r2SCAN meta-GGA run on Fe1 Ni4 Pd4 Pt1 Ti2 (P1), on the lattice of Mn2FePtNi4Pd4 finished: near-Fermi-level density of states (DOS, window half-width ≈ 0.4 eV) = 0.472 states/eV per atom, spin polarization P close to the Fermi level = -45.34 %, maximum site-projected spin moment = 3.442 Bohr magnetons
vdW-DF3-opt1 run on Mo1 Se8 Ta2 W1 (P-6m2) finished: near-Fermi-level density of states (DOS, window half-width ≈ 0.4 eV) = 0.375 states/eV per atom
rVV10 run on Hf1 Nb1 S4 (P-3m1) finished: near-Fermi-level density of states (DOS, window half-width ≈ 0.4 eV) = 0.377 states/eV per atom, GH = 28.04 GPa, Young's modulus (Voigt–Reuss–Hill average) = 69.20 GPa, elastic constant C11 = 142.2 GPa, elastic constant C12 = 30.56 GPa, elastic constant C13 = 12.68 GPa
N12 run on Br6 Cs1 Ru1 Tl1 (I-4m2) finished: near-Fermi-level density of states (DOS, window half-width ≈ 0.4 eV) = 0.491 states/eV per atom, spin polarization P close to the Fermi level = -79.66 %, maximum site-projected spin moment = 1.352 Bohr magnetons
TASK run on Ge1 Mg2 (Pnma), +1.6% biaxial strain in the (001) plane finished: near-Fermi-level density of states (DOS, window half-width ≈ 0.4 eV) = 0.067 states/eV per atom
WC run on Cr2 Cu2 S6 Sb1 (C2/m), spins up-up-down finished: near-Fermi-level density of states (DOS, window half-width ≈ 0.4 eV) = 0.192 states/eV per atom, spin polarization P close to the Fermi level = 11.13 %, maximum site-projected spin moment = 2.823 Bohr magnetons, energy relative to the ferromagnetically initialized state = 123.5 meV per Cr atom
DFT (PBEsol) run on FePt5 (Cmmm), no spin finished: near-Fermi-level density of states (DOS, window half-width ≈ 0.4 eV) = 1.807 states/eV per atom, energy relative to the ferromagnetically initialized state = 1049 meV per Fe atom
DFT (PBEsol) run on MnRu4Pb3 (I4/mmm), +1.6% biaxial strain in the (001) plane finished: near-Fermi-level density of states (DOS, window half-width ≈ 0.4 eV) = 0.670 states/eV per atom, maximum site-projected spin moment = 3.504 Bohr magnetons, E(ε) − E(0) = 6.949 meV atom⁻¹, average in-plane stress (σxx + σyy)/2 (tensile > 0) = 4.199 GPa
DFT (PBEsol) run on Ge1 Hf1 Ru1 (Pnma) finished: near-Fermi-level density of states (DOS, window half-width ≈ 0.4 eV) = 0.451 states/eV per atom, total energy with respect to the P-62m structure = 48.72 meV atom⁻¹
mBEEF run on Hf2 N4 Nb1 V1 (P-1), P-1 order with 80% unlike pairs finished: near-Fermi-level density of states (DOS, window half-width ≈ 0.4 eV) = 0.212 states/eV per atom
DFT-LDA run on Ag2 Cu1 Sn1 Te4 (Ama2) finished: near-Fermi-level density of states (DOS, window half-width ≈ 0.4 eV) = 0.471 states/eV per atom
OFR2 run on Pt3SeS3Te2 (P3m1), P3m1 order with 17% unlike pairs finished: near-Fermi-level density of states (DOS, window half-width ≈ 0.4 eV) = 0.278 states/eV per atom
DFT (PBEsol) run on Sn3Si3C4Ge2 (Cm), +0.8% biaxial strain in the (001) plane finished: near-Fermi-level density of states (DOS, window half-width ≈ 0.4 eV) = 0.180 states/eV per atom, E(ε) − E(0) = 1.246 meV atom⁻¹, average in-plane stress (σxx + σyy)/2 (tensile > 0) = 1.558 GPa
DFT (PBEsol) run on Cu1 O8 Zn7 (P4/mmm), -2% biaxial strain in the (110) plane finished: near-Fermi-level density of states (DOS, window half-width ≈ 0.4 eV) = 0.129 states/eV per atom, spin polarization P close to the Fermi level = -10.57 %, maximum site-projected spin moment = 0.294 Bohr magnetons, E(ε) − E(0) = 6.922 meV atom⁻¹, average in-plane stress (σxx + σyy)/2 (tensile > 0) = -5.814 GPa
DFT (PBEsol) run on VCo4Ga3 (Cmcm), at 5 GPa finished: near-Fermi-level density of states (DOS, window half-width ≈ 0.4 eV) = 0.744 states/eV per atom, spin polarization P close to the Fermi level = 28.64 %, maximum site-projected spin moment = 0.532 Bohr magnetons
r2SCAN meta-GGA run on Cd3 Se1 Te2 (P-3m1), on the lattice of Sn3SeTe2 finished: near-Fermi-level density of states (DOS, window half-width ≈ 0.4 eV) = 0.365 states/eV per atom
HSE06 hybrid DFT run on Co4 Ge1 Si1 Y2 (Amm2), spins alternating (010) planes finished: near-Fermi-level density of states (DOS, window half-width ≈ 0.4 eV) = 0.438 states/eV per atom, maximum site-projected spin moment = 1.581 Bohr magnetons
HSE06 hybrid DFT run on N2 Sc8 Si3 Sn1 (Amm2) finished: near-Fermi-level density of states (DOS, window half-width ≈ 0.4 eV) = 0.574 states/eV per atom
DFT (PBEsol) run on Ge2 Sc2 Se7 (C2/m) finished: near-Fermi-level density of states (DOS, window half-width ≈ 0.4 eV) = 0.223 states/eV per atom
r²SCAN+SOC run on Cr5 Nb6 Ni1 (Immm), -1.2% uniaxial strain along [001] finished: near-Fermi-level density of states (DOS, window half-width ≈ 0.4 eV) = 0.903 states/eV per atom
rVV10 run on C₂₈H₁₅N₅ (P-1), at 2 GPa finished: near-Fermi-level density of states (DOS, window half-width ≈ 0.4 eV) = 0.094 states/eV per atom
HSE06 hybrid DFT run on Au2 Ge7 La4 Ni6 Si1 (I-42m) finished: near-Fermi-level density of states (DOS, window half-width ≈ 0.4 eV) = 0.382 states/eV per atom
r2SCAN meta-GGA run on Ba3 Fe2 Ru1 S9 (P-3m1) finished: near-Fermi-level density of states (DOS, window half-width ≈ 0.4 eV) = 0.523 states/eV per atom, spin polarization P close to the Fermi level = -38.11 %, maximum site-projected spin moment = 3.250 Bohr magnetons
r2SCAN meta-GGA run on O8 Ti1 V1 W2 (Cmmm) (remark: not the ground state) finished: near-Fermi-level density of states (DOS, window half-width ≈ 0.4 eV) = 0.282 states/eV per atom, spin polarization P close to the Fermi level = 36.00 %, maximum site-projected spin moment = 1.624 Bohr magnetons